When Cr3 O12 Sc2 [P2₁3, No. 198] is calculated with r2SCAN, the net magnetic moment is 0.00 μB/atom.

When Ca2Pb5Si [P4/mmm] (wavelength: 532, thickness: 10) is calculated with PBEsol, from the optical spectrum, the plasma energy of the free electrons is 4.42 eV.

When I1 In1 O1 [Cmcm, No. 63] is calculated with vdW-DF3-opt2, the density is 5.55 g/cm³ and the energy above competing phases is 44 meV/atom.

We ran r2SCAN+rVV10 on ZrCl4 [I41/amd] and found that its lowest optical vibration is 38 cm⁻¹ and its highest vibration at Γ, with the longitudinal shift is 359 cm⁻¹.

We ran r2SCAN on Al1 Mg1 Pd1 [P4/nmm, No. 129] and found that its formation energy is -0.47 eV/atom.

We ran HSE06 on K1 N2 Nb1 [I4̄2d, No. 122] and found that its volume is 18.3 Å³/atom.

When Au1 C1 Nb2 [P6₃/mmc, No. 194] is calculated with PBEsol with the coupling to phonons, the Sommerfeld coefficient γ is 6.38 mJ/(mol K²).

When Ba1 I3 Li1 [Cmcm, No. 63] is calculated with r2SCAN+rVV10, the net magnetic moment is 0.00 μB/atom.

We ran r2SCAN on N1 Na1 Zn1 [P4₂/mmc, No. 131] and found that its net magnetic moment is 0.00 μB/atom.

We ran PBEsol, from the optical spectrum on PtGaSi [F-43m] (wavelength: 633, thickness: 10) and found that its plasma energy of the free electrons is 7.10 eV.

We ran r2SCAN+rVV10 on Ba1 Mg1 Te2 [R3̄m, No. 166] and found that its volume is 33.9 Å³/atom.

We ran r2SCAN on Cu1 Te2 Y1 [P3m1, No. 156] and found that its mean electron effective mass is 0.61 m_e.

We ran r2SCAN on S3 V1 [P2₁/m, No. 11] and found that its largest atomic moment is 1.09 μB, its magnetisation is 0.00 T and its lead of parallel spins over the best other order is -33 meV per magnetic atom.

In experiments on Ca3 O6 W1 (P21/c), the formation enthalpy is -2933 kJ/mol (298 K). We ran PBEsol on Ca3 O6 W1 [R3, No. 146] and found that its formation energy is -2.88 eV/atom.

When Lu2AsBr2 [P-3m1] is calculated with phonons alone in PBEsol, at 300 K, the mean free path of electrons at 300 K is 9.9 nm.

We ran r2SCAN with the coupling to phonons on B4 Ir3 Rh2 Sr2 [Fmmm, No. 69] and found that its Sommerfeld coefficient γ in r2SCAN is 10.86 mJ/(mol K²).

We ran PBEsol on H2 Si3 Sr3 [Cmcm, No. 63] and found that its lowest plasma frequency of any direction is 1.16 eV, its highest plasma frequency of any direction is 4.04 eV, its root-mean-square Fermi velocity is 4.18 10⁵ m/s, its resistivity times mean free path is 30.1 10⁻¹⁶ Ω m², its resistivity times mean free path, along the best axis is 15.8 10⁻¹⁶ Ω m² and its resistivity times mean free path, along the worst axis is 105.9 10⁻¹⁶ Ω m².

When Ce1 N1 O1 Rb1 [R3m, No. 160] (temperature: 300) is calculated with Boltzmann equation in PET-OMat (on a structure that the potential relaxed and DFT didn't), the free path beyond which half of the heat is carried at 300 K by the Boltzmann equation in a learned potential is 10.4 nm.

Experiment gives I2 Pb1 (hexagonal, P-3m1) a band gap of 2.3 eV (300 K, direct). When I2 Pb1 [Fd3̄m, No. 227] is calculated with DD-r2SCANH with spin-orbit coupling, the theoretical band gap is 2.98 eV.

When beta-NaFeO2-type ZnGeN₂ is calculated with r2SCAN, the depth of the polar well is 303.0 meV per atom and the barrier to reversing the polarisation is 303.0 meV per atom.

When RhCuCd2In [P3m1] is calculated with a learned potential, on a structure that the potential relaxed and DFT didn't, the volume by a learned potential, on a structure that it relaxed and DFT didn't is 18.39 Å³ per atom, the formation energy by a learned potential, on a structure that it relaxed and DFT didn't is -0.137 eV per atom and the energy above rivals by a learned potential, on a structure that it relaxed and DFT didn't is 102 meV per atom.

We ran r2SCAN+rVV10 with independent particles and HSE06's gap, where absorption reaches 1 per μm on Cl3 Cs1 Sn1 [Cmcm, No. 63] (remark: by direct transitions alone, 0.20 eV above the indirect gap) and found that its photon energy at which absorption reaches 1 per μm is 3.19 eV.

We ran r2SCAN on Bi1 Pt1 S1 [Imma, No. 74] and found that its density is 10.89 g/cm³, its energy above competing phases is 27 meV/atom, its cohesive energy is 4.03 eV/atom and its states at Fermi level is 0.29 per eV per atom.

When T2-W₅SiB₂ is calculated with a learned potential, quasi-harmonic to first order, on a structure that the potential relaxed and DFT didn't, the thermal expansion along c at 300 K by a learned potential is 8.2 10⁻⁶/K.